When Zn substituting for Cu in Hf4PdCu in Cmmm (1 in 6) is calculated with DFT-PBEsol, the near-Fermi-level density of states (DOS, window half-width ≈ 0.4 eV) is 0.604 states/eV per atom.

When an Au substitutional on Ag (Au$_{\mathrm{Ag}}$) in Co$_{3}$Ag in P-6m2, No. 187 (1 in 9) is calculated with DFT-PBEsol, the near-Fermi-level density of states (DOS, window half-width ≈ 0.4 eV) is 0.966 states/eV per atom, the spin polarisation of the electronic states near the Fermi level is -56.42 %, the M$_{tot}$ per cell is 41.99 Bohr magnetons and the maximum local spin moment is 1.644 Bohr magnetons.

We ran DFT-PBEsol on Sr$_{3}$Pd$_{7}$Al$_{2}$ in R-3m, No. 166 and found that its near-Fermi-level density of states (DOS, window half-width ≈ 0.4 eV) is 0.380 states/eV per atom, its VRH shear modulus G is 41.56 GPa, its isotropic Young's modulus in the Voigt–Reuss–Hill (VRH) scheme is 109.0 GPa, its C$_{11}$ is 156.2 GPa, its C$_{12}$ is 65.01 GPa and its C$_{13}$ is 63.56 GPa.

We ran SOGGA on antiperovskite Co$_{3}$ZnC and found that its near-Fermi-level density of states (DOS, window half-width ≈ 0.4 eV) is 0.987 states/eV per atom, its spin polarisation of the electronic states near the Fermi level is -28.90 % and its maximum local spin moment is 0.368 Bohr magnetons.

We ran DFT-r2SCAN on neutral H at an interstitial site (H$_{\mathrm{i}}$) in Pt$_{5}$AlSn in P4/mmm, No. 123 (28-atom cell) and found that its near-Fermi-level density of states (DOS, window half-width ≈ 0.4 eV) is 0.369 states/eV per atom.

When La$_{2}$Rh$_{3}$AuSb$_{4}$ in P-4m2, No. 115 is calculated with DFT-HSE06, the near-Fermi-level density of states (DOS, window half-width ≈ 0.4 eV) is 0.349 states/eV per atom.

When Al substituting for As (site 2 of 3) in La2Co3CuAs4 in P-4m2 (25% Al) is calculated with r2SCAN+rVV10, the near-Fermi-level density of states (DOS, window half-width ≈ 0.4 eV) is 0.571 states/eV per atom, the spin polarisation of the electronic states near the Fermi level is -10.53 %, the M$_{tot}$ per cell is 1.378 Bohr magnetons and the maximum local spin moment is 1.674 Bohr magnetons.

When a neutral Au vacancy (V$_{\mathrm{Au}}$) in Au$_{4}$Ag$_{4}$Sn in I4/mmm, No. 139 (27-atom cell) is calculated with DFT-PBEsol, the near-Fermi-level density of states (DOS, window half-width ≈ 0.4 eV) is 0.286 states/eV per atom.

When Pt$_{2}$Zn$_{3}$Ge$_{2}$ in P6$_{3}$/mmc, No. 194 is calculated with DFT-PBEsol, the near-Fermi-level density of states (DOS, window half-width ≈ 0.4 eV) is 0.285 states/eV per atom.

When Ti substituting for Zr in ZrRu3C in Pm-3m (1 in 8) is calculated with DFT-HSE06, the near-Fermi-level density of states (DOS, window half-width ≈ 0.4 eV) is 0.216 states/eV per atom.

We ran v2-sregTM on a Sb substitutional on P (Sb$_{\mathrm{P}}$) in Sr$_{3}$MgP in Pm-3m, No. 221 (1 in 8) and found that its near-Fermi-level density of states (DOS, window half-width ≈ 0.4 eV) is 0.887 states/eV per atom.

We ran HSE12s on MgZrGa$_{2}$ in P4/mmm, No. 123 and found that its near-Fermi-level density of states (DOS, window half-width ≈ 0.4 eV) is 0.271 states/eV per atom.

When Zr3Ti3Sn2Pb in P-62m is calculated with DFT-r2SCAN, the near-Fermi-level density of states (DOS, window half-width ≈ 0.4 eV) is 0.680 states/eV per atom.

When Ga substituting for Al (site 1 of 3) in AgAl5 in P4/mmm (1 in 20) is calculated with DFT (LDA), the near-Fermi-level density of states (DOS, window half-width ≈ 0.4 eV) is 0.364 states/eV per atom.

We ran DFT-r2SCAN on La substituting for Y in YAuSi in P63mc (1 in 8) and found that its near-Fermi-level density of states (DOS, window half-width ≈ 0.4 eV) is 0.397 states/eV per atom.

When a Ge substitutional on Bi (Ge$_{\mathrm{Bi}}$) (next to 1 Bi and 3 Pd) in PtPd$_{3}$Bi$_{8}$ in R-3, No. 148 (1 in 16) is calculated with r2SCAN+SOC, the near-Fermi-level density of states (DOS, window half-width ≈ 0.4 eV) is 0.461 states/eV per atom.

We ran DFT-PBEsol on a neutral Zn vacancy in V4ZnC2S in P-6m2 (32-atom cell) and found that its near-Fermi-level density of states (DOS, window half-width ≈ 0.4 eV) is 0.668 states/eV per atom.

When a Zn substitutional on Al (Zn$_{\mathrm{Al}}$) (next to 3 Ni) in CoNiAl$_{6}$ in P-6m2, No. 187 (16.7% Zn) is calculated with TPSS, the near-Fermi-level density of states (DOS, window half-width ≈ 0.4 eV) is 0.218 states/eV per atom.

We ran r2SCAN+D3(BJ) on a Sb substitutional on Si (Sb$_{\mathrm{Si}}$) in V$_{3}$Mo$_{3}$Si$_{2}$ in R32, No. 155 (1 in 8) and found that its near-Fermi-level density of states (DOS, window half-width ≈ 0.4 eV) is 0.454 states/eV per atom.

When a neutral Nb vacancy (V$_{\mathrm{Nb}}$) (next to 8 Nb) in Nb$_{3}$Mo in Fm-3m, No. 225 (32-atom cell) is calculated with MS-B86bl, the near-Fermi-level density of states (DOS, window half-width ≈ 0.4 eV) is 1.073 states/eV per atom.

When Pt substituting for Rh in Zr6RhSn in Pm-3 (1 in 4) is calculated with DFT-HSE06, the near-Fermi-level density of states (DOS, window half-width ≈ 0.4 eV) is 0.841 states/eV per atom.

We ran DFT-r2SCAN on a neutral La-on-Sc antisite defect (La$_{\mathrm{Sc}}$) in LaSc$_{2}$Zn in P4/mmm, No. 123 (32-atom cell) and found that its near-Fermi-level density of states (DOS, window half-width ≈ 0.4 eV) is 1.096 states/eV per atom.

We ran DFT-r2SCAN on Cd substituting for Mg in Ba2MgAu3Zn4 in P-4m2 (1 in 4) and found that its near-Fermi-level density of states (DOS, window half-width ≈ 0.4 eV) is 0.492 states/eV per atom.

When a neutral Te vacancy in HfTiSe2Te2 in P-3m1 (54-atom cell) is calculated with HSEsol, the near-Fermi-level density of states (DOS, window half-width ≈ 0.4 eV) is 0.380 states/eV per atom.

We ran DFT-HSE06 on a Cd substitutional on In (Cd$_{\mathrm{In}}$) (4-fold site) in MgLa$_{2}$Zn$_{4}$In$_{3}$ in C222, No. 21 (1 in 9) and found that its near-Fermi-level density of states (DOS, window half-width ≈ 0.4 eV) is 0.344 states/eV per atom.

We ran MS0 on a Li substitutional on Mg (Li$_{\mathrm{Mg}}$) in Mg$_{2}$AuAg in Fm-3m, No. 225 (1 in 16) and found that its near-Fermi-level density of states (DOS, window half-width ≈ 0.4 eV) is 0.263 states/eV per atom.

When MnIrPt$_{2}$ in P4/mmm, No. 123 is calculated with DFT-PBEsol, the near-Fermi-level density of states (DOS, window half-width ≈ 0.4 eV) is 0.878 states/eV per atom and the maximum local spin moment is 3.424 Bohr magnetons.

We ran DFT (LDA) on a neutral Pd vacancy (V$_{\mathrm{Pd}}$) in PbPdO$_{2}$ in Imma, No. 74 (32-atom cell) and found that its near-Fermi-level density of states (DOS, window half-width ≈ 0.4 eV) is 0.351 states/eV per atom.

We ran HISS on Nb4Mo3Ru7 in P2/m and found that its near-Fermi-level density of states (DOS, window half-width ≈ 0.4 eV) is 0.353 states/eV per atom.

When a neutral Pt vacancy (V$_{\mathrm{Pt}}$) (site 1 of 3) in Pt$_{5}$Cu$_{3}$ in R-3m, No. 166 (32-atom cell) is calculated with HISS, the near-Fermi-level density of states (DOS, window half-width ≈ 0.4 eV) is 0.440 states/eV per atom.

We ran MS0 on an Y substitutional on Zr (Y$_{\mathrm{Zr}}$) in HfZrNi$_{2}$Ge$_{4}$ in P4mm, No. 99 (1 in 4) and found that its near-Fermi-level density of states (DOS, window half-width ≈ 0.4 eV) is 0.601 states/eV per atom.

When TaMo$_{3}$Se$_{8}$ in P-6m2, No. 187 is calculated with DFT (LDA), the near-Fermi-level density of states (DOS, window half-width ≈ 0.4 eV) is 0.214 states/eV per atom.